DFT results

Task: estimate the LDA result for rhombohedral Sb (remark: doubtful).
Answer: density of states within about 0.2 eV of the Fermi level 0.067 states/eV per atom

Q: What does PBE give for WC-type NbN (-0.5% biaxial strain in the (0001) plane)?
A: The density of states within about 0.2 eV of the Fermi level is 0.110 states/eV per atom, the energy relative to the unstrained cell is 1.244 meV/atom and the mean in-plane stress, positive in tension is -3.726 GPa.